LiGa₂Al in P4/mmm, #123 / phonons alone in r2SCAN, at 300 K / electron λ_mfp (300 K, r2SCAN): 13.3 nm
LiMg₂Pd₂Sb₂ in P-4m2, #115 / phonons alone in r2SCAN, at 300 K / electron λ_mfp (300 K, r2SCAN): 14.5 nm
MgZnGe in F-43m, #216 / phonons alone in r2SCAN, at 300 K / electron λ_mfp (300 K, r2SCAN): 16.2 nm
CaNiPdP₂ in I-4m2, #119 / phonons alone in r2SCAN, at 300 K / electron λ_mfp (300 K, r2SCAN): 7.1 nm
HfAl₂ in Fd-3m, #227 / phonons alone in r2SCAN, at 300 K / electron λ_mfp (300 K, r2SCAN): 26.5 nm
ScBe₂H in P-6m2, #187 / phonons alone in r2SCAN, at 300 K / electron λ_mfp (300 K, r2SCAN): 6.1 nm
Ni3Sn in P63/mmc / phonons alone in r2SCAN, at 300 K / electron λ_mfp (300 K, r2SCAN): 12.5 nm
ordered Hf₁.₅Ti₀.₅SnB₂ in P3m1, #156 / phonons alone in r2SCAN, at 300 K / electron λ_mfp (300 K, r2SCAN): 19.7 nm
BaAuGe in Fmm2 / phonons alone in r2SCAN, at 300 K / electron λ_mfp (300 K, r2SCAN): 4.3 nm
BaMg₂ in P6₃/mmc, #194 / phonons alone in r2SCAN, at 300 K / electron λ_mfp (300 K, r2SCAN): 4.7 nm
ScZr₂NbC₄ in I4/mmm, #139 / phonons alone in r2SCAN, at 300 K / electron λ_mfp (300 K, r2SCAN): 9.2 nm
Na₂MgP in P4/nmm, #129 / phonons alone in r2SCAN, at 300 K / electron λ_mfp (300 K, r2SCAN): 37.4 nm